Computed values

When tetrakis(ethylmethylamido)hafnium adsorbed on amorphous HfO$_{2}$ surface with 6.7 F atoms per nm² (1.19 nm² cell) is calculated with transition-state theory on r2SCAN+rVV10 (remark: not checked against measurements; crowded by its periodic images; one patch of a glass that a learned potential made; the slab has a lower form), the Arrhenius activation energy of molecular desorption (250 °C) is 2.69 eV, the log10 of the prefactor of molecular desorption in s⁻¹ (250 °C) is 23.4, the log10 of the rate constant of molecular desorption in s⁻¹ (150 °C) is -8.6, the log10 of the rate constant of molecular desorption in s⁻¹ (250 °C) is -2.5, the log10 of the rate constant of molecular desorption in s⁻¹ (350 °C) is 1.7 and the log10 of the rate constant of molecular desorption in s⁻¹ (450 °C) is 4.6.